Calculated properties

## RbMgAsCl$_{6}$ (P312)
PET-OMAD-S (machine-learned potential) results
ΔE$_{f}$: -1.41 eV atom⁻¹

## Cu$_{2}$InBSe$_{4}$ (I$\bar{4}$)
LDA results
remark: doubtful: it includes the strain energy of another functional's geometry
ΔE$_{f}$: -0.22 eV atom⁻¹

## BaPtZn$_{2}$Ge (I4mm)
optB88-vdW results
ΔE$_{f}$: -0.59 eV atom⁻¹

## Ti$_{2}$VSn (P4/mmm)
optB86b-vdW results
ΔE$_{f}$: -0.24 eV atom⁻¹

## BaIr$_{2}$Co (R3m)
HSE06 results
ΔE$_{f}$: -0.21 eV atom⁻¹

## LiIrTe$_{2}$ (P6$_{3}$/mmc)
SCAN results
remark: doubtful: it includes the strain energy of another functional's geometry
ΔE$_{f}$: -0.49 eV atom⁻¹

## CdHg$_{5}$S$_{2}$Se$_{4}$ (P1)
GGA-PBEsol results
ΔE$_{f}$: -0.27 eV atom⁻¹

## MgZrIrCu (F$\bar{4}$3m)
HSE06 results
ΔE$_{f}$: -0.52 eV atom⁻¹

## BaZnH$_{2}$O$_{2}$At$_{2}$ (Cm)
GGA-PBEsol results
ΔE$_{f}$: -1.38 eV atom⁻¹

## MgB2SiO6 (R-3)
TM results
ΔE$_{f}$: -2.66 eV atom⁻¹

## GaAl$_{4}$N$_{5}$ (Imm2)
LDA results
remark: doubtful: it includes the strain energy of another functional's geometry
ΔE$_{f}$: -1.48 eV atom⁻¹

## Na$_{2}$Ag$_{2}$SeTe (P$\bar{6}$m2)
HSE06 results
remark: doubtful: it includes the strain energy of another functional's geometry
ΔE$_{f}$: -0.66 eV atom⁻¹

## Al$_{2}$B (P$\bar{3}$m1)
LDA results
ΔE$_{f}$: 0.00 eV atom⁻¹

## BaAuAgSnGe (C2)
GGA-PBEsol results
ΔE$_{f}$: -0.49 eV atom⁻¹

## Ni$_{2}$GaAl (P6$_{3}$/mmc)
LDA results
remark: doubtful: it includes the strain energy of another functional's geometry
ΔE$_{f}$: -0.51 eV atom⁻¹

## AuAlI$_{4}$ (I$\bar{4}$)
GGA-PBEsol results
ΔE$_{f}$: -0.61 eV atom⁻¹